According to r²SCAN, Ca3AgGa3Si2 (P-62m) has an ε1 at 633 nm of 8.1 and an imaginary dielectric function ε2(633 nm) of 35. According to r²SCAN, EuPdH3 (Pm-3m) has a reflectance at a wavelength of 450 nm of 23 %, a reflectance at a wavelength of 550 nm of 23 %, a reflectance at a wavelength of 633 nm of 37 % and a reflectance at a wavelength of 650 nm of 39 %. At the r2SCAN+U level, MnRhVO6 (P-31c) shows a magnetic moment per atom of 0.00 μB/atom. According to r²SCAN, La4PdIn (F-43m) has a La 5d orbital occupancy per atom of 2.2, an occupied La 5d band centre relative to EF of -1.31 eV, a La 4f orbital occupancy per atom of 0.1, an occupied La 4f band centre relative to EF of -1.26 eV, a Pd 4d orbital occupancy per atom of 9.1 and an occupied Pd 4d band centre relative to EF of -3.65 eV. At the r²SCAN level, Remeika phase Sr3Rh4Sn13 shows an average Bader charge of Sr of 1.35 e, an average Bader charge of Rh of -1.03 e and an average Bader charge of Sn of 0.00 e. At the r²SCAN level, LiSr3TaO6 (R-3c) shows a mh* (ab plane) of 4.7 mₑ and a c-axis hole mass mh,c of 2.3 mₑ. According to r²SCAN, YRh2Ga2 (I4/mmm) has a density of states at the Fermi level of 0.43 per eV per atom. At the r²SCAN level, LaYNi4 (F-43m) shows a color coordinate L* of 81, a color coordinate a* of -4, a yellowness (b*) of 1 and a C*ab of 4. At the r²SCAN level, cubic double perovskite Ba2BiSbO6 shows a mean atoms-in-molecules (AIM) basin volume for Ba of 23.7 Å³, a mean atoms-in-molecules (AIM) basin volume for Bi of 15.9 Å³, a mean atoms-in-molecules (AIM) basin volume for Sb of 8.9 Å³ and a mean atoms-in-molecules (AIM) basin volume for O of 14.3 Å³. At the r²SCAN level, PdPt5Zn2 (Pbam) shows an absolute value of eQV_zz/h at the zinc nucleus of 0.986 MHz and a highest Zn NQR frequency of 0.284 MHz. At the r²SCAN level, La3Pt4As2 (C2/m) (remark: metallic, and in good metals electrons carry most of the heat) shows a K/μ of 3.07, a vl of 3.85 km s⁻¹, a shear sound velocity of 1.83 km s⁻¹, a vm of 2.06 km s⁻¹, a Debye temperature θD of 217 K and a minimum lattice thermal conductivity of 0.52 W m-1 K-1. At the r²SCAN level, AgHg2GaS4 (I-42m) shows a mh* (ab plane) of 1.2 mₑ and a c-axis hole mass mh,c of 0.90 mₑ. According to r2SCAN+rVV10, LaIn2Bi (P4/mmm) has an ε1 at 633 nm of -15 and an imaginary dielectric function ε2(633 nm) of 16. At the r²SCAN level, YCu4Ge2 (Cmmm) shows a formation energy from the elements of -0.34 eV per atom. According to r²SCAN, GaSbO4 (gallium antimonate) (P2_1/c) has a computed Eg of 1.98 eV. At the r²SCAN level, AuZn2 (Pnma) shows an Au 5d orbital occupancy per atom of 9.8, an occupied Au 5d band centre relative to EF of -5.26 eV, a Zn 3d orbital occupancy per atom of 10 and an occupied Zn 3d band centre relative to EF of -7.72 eV. According to r²SCAN, SrBiPtO6 (P312) has an energy width ΔE of the hyperbolic window of 0.17 eV and an average interband dielectric loss factor ε″ over the 800–2500 nm band of 1.9. At the r²SCAN level, NaAlNb(PO4)3 (R3c) shows a minimum phosphorus–oxygen bond distance d_min of 1.50 Å, a minimum aluminum–oxygen bond distance d_min of 1.88 Å, a minimum niobium–oxygen bond distance d_min of 1.94 Å and a minimum sodium–oxygen bond distance d_min of 2.35 Å. At the r²SCAN level, Cu2PtO5 (C2/c) shows a magnetic moment per atom of 0.00 μB/atom. At the r²SCAN level, Ba2Ga7Si (P-4m2) shows a volume per atom of 22.2 Å³/atom. At the r2SCAN+SOC level, KScSnBr6 (P-31c) shows a SOC-induced valence-band spin splitting of 0.00 meV, a spin-splitting parameter α of the valence band of 0.00 eV Å, a spin-orbit-induced spin splitting in the conduction band of 0.00 meV and a spin-splitting coefficient αCB of 0.00 eV Å. At the r²SCAN level, LaMgSn (P6_3/mmc) shows a partial DOS of La 5d states at EF per eV and La atom of 0.39, a partial DOS of La 4f states at EF per eV and La atom of 0.046, a partial DOS of Sn 5s states at EF per eV and Sn atom of 0.006 and a partial DOS of Sn 5p states at EF per eV and Sn atom of 0.12. At the r²SCAN level, Zr3Ir2PdAl3 (P-62m) shows a K0 of 166 GPa. At the r²SCAN level, Rb3LaAc2O6 (C2/m) shows an average Bader charge of Rb of 0.80 e, an average Bader charge of La of 2.05 e, an average Bader charge of Ac of 2.17 e and an average Bader charge of O of -1.47 e.